Computed values

DFT-HSE06 predicts that tetragonal CaNi4Ge6(100) (No. 121) (9.4 Å thick) has a density of states within about 0.2 eV of the Fermi energy of 0.356 states/eV per atom. DFT-PBEsol gives neutral Ti on the W site in tetragonal Ti5WRu4 (No. 123) (relative to the pure elements, supercell of 40 atoms) a formation enthalpy of -0.18 eV. DFT-PBEsol gives tetragonal Ir2PdGa3(101) (No. 123) (5.6 Å thick) a density of states within about 0.2 eV of the Fermi energy of 0.477 states/eV per atom. DFT-r2SCAN gives the (001) surface of ScHfAg (Pnma) (18.1 Å film) a calculated band gap E_g of 0.00 eV. DFT-r2SCAN predicts that N-site C (next to 1 Hf, 1 Ti and 4 Zr) in tetragonal Hf2ZrTiN4 (No. 99) (1 out of 16) has a unit-cell parameter a of 3.175 angstrom, a lattice parameter c of 8.975 angstrom, a mean dopant-site bond length (CN = 6) of 2.218 angstrom and a relative change in volume per atom of 0.591 %. rev-vdW-DF2 predicts that Nb-site Hf (next to 2 As and 4 P) in triclinic TaNbAsP (No. 1) (1 out of 12) (remark: doubtful: it includes the strain energy of another functional's geometry) has a substitution energy E_sub of -0.52 eV. TM gives Nb-site W in orthorhombic Nb2Pd (No. 69) (1 out of 18) a density of states within about 0.4 eV of the Fermi energy of 0.736 states/eV per atom. DFT-PBEsol gives orthorhombic KLi2As (No. 59) a G_H of 13.44 GPa, a polycrystalline Young's modulus (Hill) of 33.31 GPa, a polycrystalline Poisson's ratio ν (Hill average) of 0.239, an aggregate compressional wave velocity V_P of 4.122 km s⁻¹, an aggregate shear-wave velocity V_S of 2.414 km s⁻¹ and a Debye temperature from elastic constants of 280.1 K.